Simulation summary

PBEsol ΔSCF on r²SCAN+rVV10 geometries run on hydroxyl-covered monoclinic HfO2(-111) with OH densities of 2.3 nm⁻² (terminal) and 2.3 nm⁻² (bridging), C atom (bonded to 3 H and N; one of 6 alike) of intact adsorbed ZrCp(NMe2)3, coverage 0.76 per nm² (remark: not checked against measurements) finished: C 1s core-level shift relative to C bonded to 3 H and N in gas-phase ZrCp(NMe2)3 = 0.02 eV
r²SCAN ΔSCF on HSE06 geometries run on nitrided SiO2 on 4H-SiC(11-20), C atom (bonded to 1 C at 1.65 Å and 3 Si at 1.92 to 1.94 Å; bonded to the added C; 7.0 Å into the 4H-SiC from the other interface) at C on Si's site (charge 0; 6.8 Å into the 4H-SiC from the interface) in a stack (remark: atoms' shifts narrowly missed their lab check; one small model of the interface) finished: C 1s BE shift (reference: mean peak position inside defect-free 4H-SiC) = 0.60 eV
HSE06 ΔSCF on r²SCAN+rVV10 geometries run on clean Ge(100)-p(2×2) surface with asymmetric dimers, C atom (in C4H12NSi; bonded to 2 H, N and C; one of 2 alike) of the adsorbed product of the step SiH2(NEt2)2 → SiH2(NEt2)* + NEt2*, coverage 0.78 per nm² (remark: not checked against measurements; the product may have lower forms) finished: C 1s core-level shift (CLS) vs. gas-phase BDEAS C bonded to 2 H, N and C = -0.93 eV
PBEsol ΔSCF on r²SCAN+rVV10 geometries run on silanol-terminated SiO2 (α-cristobalite, (101) face) with 4.9 single ≡Si–OH sites per nm², C atom (in a molecule with no bond to the surface; bonded to H, 2 C and Hf; one of 10 alike) of intact adsorbed HfCp2Cl2, coverage 0.61 per nm² (remark: not checked against measurements) finished: core-level C 1s binding-energy shift (relative to C bonded to H, 2 C and Hf in gaseous HfCp2Cl2) = -0.05 eV
RPBE ΔSCF on r²SCAN+rVV10 geometries run on Ir(111) with a quarter monolayer of O adsorbed at fcc hollows in a (2×2) pattern, C atom (bonded to 2 H and 2 C; one of 5 alike) of intact adsorbed (1,5-cyclooctadiene)(ethylcyclopentadienyl)iridium, coverage 0.98 per nm² (remark: not checked against measurements; the hole is probably overscreened in this small cell; a charge-transfer final state, so the main line may lie higher) finished: core-level C 1s binding-energy shift (relative to C bonded to 2 H and 2 C in gaseous Ir(EtCp)(cod), a mean over 5 such atoms, after adding the adsorbate-free surface's work function) = 1.01 eV
r²SCAN ΔSCF on r²SCAN+rVV10 geometries run on clean TiN(100), C atom (bonded to H and 2 C, and to Ti of the surface) of intact adsorbed MgCp2, coverage 0.86 per nm² (remark: not checked against measurements; partly dissociated, with a bond stretched by over 18%) finished: core-level C 1s binding-energy shift (relative to C bonded to H, 2 C and Mg in gaseous MgCp2, after adding the adsorbate-free surface's work function) = -2.41 eV, initial-state part of the C 1s shift (relative to C bonded to H, 2 C and Mg in gaseous MgCp2, after adding the adsorbate-free surface's work function) = -0.31 eV, final-state (screening) part of the C 1s shift (relative to C bonded to H, 2 C and Mg in gaseous MgCp2, after adding the adsorbate-free surface's work function) = -2.10 eV
r²SCAN ΔSCF on r²SCAN+rVV10 geometries run on hydroxylated anatase TiO2(001) surface (4.7 terminal OH/nm²), C atom (in C8H25N4Ti; bonded to 3 H and N; one of 8 alike) of reacted Ti(NMe2)4 (turned into C8H25N4Ti (with H from the slab, on O)), coverage 0.78 per nm² (remark: not checked against measurements; the real surface's full reconstruction is left out; other products may be lower) finished: C 1s core-level shift referenced to C with 3 H neighbours and one N neighbour in Ti(NMe2)4 vapour, averaged over 8 such atoms = 0.44 eV, initial-state part of the C 1s shift (relative to C bonded to 3 H and N in gaseous Ti(NMe2)4, a mean over 8 such atoms) = 1.50 eV, final-state (screening) part of the C 1s shift (relative to C bonded to 3 H and N in gaseous Ti(NMe2)4, a mean over 8 such atoms) = -1.06 eV
r²SCAN ΔSCF on r²SCAN+rVV10 geometries run on OH-terminated m-ZrO2(-111) (4.5 bridging OH nm⁻²), C atom (bonded to 3 H and C) of intact adsorbed BuNH2, coverage 0.75 per nm² (remark: not checked against measurements; a bond of the surface opens) finished: core-level C 1s binding-energy shift (relative to C bonded to 3 H and C in gaseous BuNH2) = -1.08 eV, initial-state part of the C 1s shift (relative to C bonded to 3 H and C in gaseous BuNH2) = 0.03 eV, final-state (screening) part of the C 1s shift (relative to C bonded to 3 H and C in gaseous BuNH2) = -1.11 eV
PBEsol ΔSCF on r²SCAN+rVV10 geometries run on bare a-Al2O3 surface, C atom (in CF; bonded to F, and to O and Al of the surface) of reacted CF2 (split into CF (on Al and O) and F (on Al)), coverage 0.90 per nm² (remark: not checked against measurements; one small patch, and a learned potential made the glass; other products may be lower; less sure, as electrons probably drifted into a level that the hole pulls down) finished: C 1s core-level shift with respect to C bound to 2 F atoms in gaseous CF2 = -3.14 eV
HSE06 ΔSCF on r²SCAN+rVV10 geometries run on bare β-Si3N4(0001), C atom (bonded to 3 H and Al) of intact adsorbed AlMe2(OiPr), coverage 0.67 per nm² (remark: not checked against measurements; the surface is metastable, as it has a lower form; at best metastable, as a reacted form is lower) finished: core-level C 1s binding-energy shift (relative to C bonded to 3 H and Al in gaseous AlMe2(OiPr), 1.95 Å from its heavy neighbour) = 0.67 eV
r²SCAN ΔSCF on r²SCAN+rVV10 geometries run on adsorbate-free Ru(0001), C atom (bonded to 3 H and N; one of 4 alike) of intact adsorbed Zr(NEtMe)4, coverage 0.63 per nm² (remark: not checked against measurements) finished: core-level C 1s binding-energy shift (relative to C bonded to 3 H and N in gaseous Zr(NEtMe)4, a mean over 4 such atoms, after adding the adsorbate-free surface's work function) = -0.35 eV, initial-state part of the C 1s shift (relative to C bonded to 3 H and N in gaseous Zr(NEtMe)4, a mean over 4 such atoms, after adding the adsorbate-free surface's work function) = 2.04 eV, final-state (screening) part of the C 1s shift (relative to C bonded to 3 H and N in gaseous Zr(NEtMe)4, a mean over 4 such atoms, after adding the adsorbate-free surface's work function) = -2.39 eV
RPBE ΔSCF on r²SCAN+rVV10 geometries run on adsorbate-free Cu(111), C atom (bonded to 3 F and C; one of 2 alike) of intact adsorbed hexafluoroacetylacetone (enol), coverage 1.14 per nm² (remark: not checked against measurements) finished: core-level C 1s binding-energy shift (relative to C bonded to 3 F and C in gaseous Hhfac, a mean over 2 such atoms, after adding the adsorbate-free surface's work function) = -2.87 eV